Simulation summary

With SCAN, we obtain for Ba<sub>3</sub>Ru<sub>2</sub>ZnO<sub>9</sub> (space group P-3m1) (remark: doubtful: the average over energy may be far from the value at the Fermi level itself, and can even change the other way) a density of states N(E) averaged over approximately E<sub>F</sub> ± 0.4 eV of 0.617 states/eV per atom. With DFT-PBEsol, we obtain for a neutral Pd vacancy (site 2 of 4) in Nb2Pd9Sb (space group P4/mmm) (24-atom cell) a density of states N(E) averaged over approximately E<sub>F</sub> ± 0.4 eV of 0.717 states/eV per atom. With DFT-PBEsol, we obtain for a neutral vacancy on the Ag sublattice (site 2 of 2) in PdAuAg<sub>6</sub> (space group P-6m2) (24-atom host supercell) a density of states N(E) averaged over approximately E<sub>F</sub> ± 0.4 eV of 0.297 states/eV per atom. With DFT-HSE06, we obtain for Ni<sub>9</sub>Al<sub>3</sub>C (space group P4/mmm) a density of states N(E) averaged over approximately E<sub>F</sub> ± 0.4 eV of 0.350 states/eV per atom. Calculations on a neutral vacancy on the Zn sublattice (next to 1 Pt and 2 Zn) in La<sub>3</sub>Pt<sub>2</sub>Zn<sub>4</sub> (space group C2/m) (27-atom host supercell) with DFT-r2SCAN yield a density of states N(E) averaged over approximately E<sub>F</sub> ± 0.4 eV of 0.703 states/eV per atom. With N12, we obtain for Na at the Cu position in CaCuO<sub>2</sub> (space group P4/mmm) (substitution level 1/8) a density of states N(E) averaged over approximately E<sub>F</sub> ± 0.4 eV of 0.170 states/eV per atom. Calculations on MgCoNi2N (space group P4/mmm) with vdW-DF2 yield a density of states N(E) averaged over approximately E<sub>F</sub> ± 0.4 eV of 0.730 states/eV per atom, a spin polarisation in the vicinity of the Fermi level of -23.73 % and a maximum local spin moment of 1.190 Bohr magnetons. Calculations on P at the C position (site 3 of 3) in Hf<sub>4</sub>NbC<sub>5</sub> (space group R-3m) (substitution level 1/20) with DFT-PBEsol yield a density of states N(E) averaged over approximately E<sub>F</sub> ± 0.4 eV of 0.225 states/eV per atom. Calculations on Pd at the Ir position (site 3 of 3) in W<sub>2</sub>Ru<sub>3</sub>Ir<sub>3</sub> (space group Pm) (substitution level 1/12) with r2SCAN+SOC yield a density of states N(E) averaged over approximately E<sub>F</sub> ± 0.4 eV of 0.503 states/eV per atom. With DFT-r2SCAN, we obtain for a neutral Hf vacancy (3-fold site) in Hf2Ti6C5 (space group Cm) (26-atom cell) a density of states N(E) averaged over approximately E<sub>F</sub> ± 0.4 eV of 0.543 states/eV per atom. With DFT-HSE06, we obtain for a neutral Sb vacancy in HfNi6Sb (space group P4/mmm) (32-atom cell) a density of states N(E) averaged over approximately E<sub>F</sub> ± 0.4 eV of 0.359 states/eV per atom. Calculations on SrMg<sub>4</sub>La<sub>5</sub> (space group P4/mmm) with DFT-HSE06 yield a density of states N(E) averaged over approximately E<sub>F</sub> ± 0.4 eV of 0.916 states/eV per atom. Calculations on Ga substituting for Ni (next to 6 Te) in Ni2SbTe3 (space group P-3m1) (1 in 12) with OFR2 yield a density of states N(E) averaged over approximately E<sub>F</sub> ± 0.4 eV of 0.514 states/eV per atom. With DFT-HSE06, we obtain for Al substituting for Ga in Ti3Ga (space group Pm-3n) (1 in 8) a density of states N(E) averaged over approximately E<sub>F</sub> ± 0.4 eV of 0.954 states/eV per atom. With HSEsol, we obtain for Pd at the Pt position in V<sub>6</sub>PtIn (space group Pm-3) (substitution level 1/4) a density of states N(E) averaged over approximately E<sub>F</sub> ± 0.4 eV of 0.742 states/eV per atom. Calculations on Cu at the Zn position (5-fold site) in Sr<sub>2</sub>ScPt<sub>4</sub>Zn<sub>3</sub> (space group C222) (substitution level 1/9) with r2SCAN+D3(BJ) yield a density of states N(E) averaged over approximately E<sub>F</sub> ± 0.4 eV of 0.414 states/eV per atom. Calculations on a neutral Sr interstitial in SrRh4Ga6 (space group P-6m2) (33-atom cell) with DFT-HSE06 yield a density of states N(E) averaged over approximately E<sub>F</sub> ± 0.4 eV of 0.315 states/eV per atom. Calculations on Ca2PdAl3 (space group P63/mmc) with r2SCAN+rVV10 yield a density of states N(E) averaged over approximately E<sub>F</sub> ± 0.4 eV of 0.377 states/eV per atom. With HSE12, we obtain for ScZnIn (space group P31m) a density of states N(E) averaged over approximately E<sub>F</sub> ± 0.4 eV of 0.449 states/eV per atom. Calculations on ZrHfPd2 (space group Cmmm) with r2SCAN+SOC yield a density of states N(E) averaged over approximately E<sub>F</sub> ± 0.4 eV of 0.842 states/eV per atom. Calculations on Ta<sub>2</sub>Ru<sub>3</sub>Co<sub>3</sub> (space group P4mm) with AM05 yield a density of states N(E) averaged over approximately E<sub>F</sub> ± 0.4 eV of 1.148 states/eV per atom. With DFT-PBEsol, we obtain for a neutral vacancy on the Zn sublattice (14-fold site) in YCo<sub>2</sub>Zn<sub>10</sub> (space group C2/m) (26-atom host supercell) (remark: doubtful: it relaxed to a cell whose proportions differ from the given one's by over 8%) a density of states N(E) averaged over approximately E<sub>F</sub> ± 0.4 eV of 0.532 states/eV per atom, a spin polarisation in the vicinity of the Fermi level of -22.09 %, a M<sub>tot</sub> per cell of 4.106 Bohr magnetons and a maximum local spin moment of 1.137 Bohr magnetons. With vdW-DF2, we obtain for Sc<sub>4</sub>PS<sub>2</sub> (space group Cmcm) a density of states N(E) averaged over approximately E<sub>F</sub> ± 0.4 eV of 0.645 states/eV per atom. Calculations on Zn substituting for Fe in Ta2VFe (space group P4/mmm) (1 in 8) with DFT-r2SCAN (remark: doubtful) yield a density of states N(E) averaged over approximately E<sub>F</sub> ± 0.4 eV of 0.853 states/eV per atom, a spin polarisation in the vicinity of the Fermi level of 10.25 %, a M<sub>tot</sub> per cell of 3.433 Bohr magnetons and a maximum local spin moment of 1.557 Bohr magnetons.